| Crystal | Case | Method | Net spin on the atom (in its Voronoi cell) [electrons] |
|---|---|---|---|
| diamond cubic Si | Fe_i defect, charge +1, spin 3/2, about C3v symmetry, nucleus: Si with 4 Si at 2.35 to 2.36 Å, 4.56 Å from the atom with the most spin, mean of 3 alike | PBEsol on HSE06 geometries | 0.009 |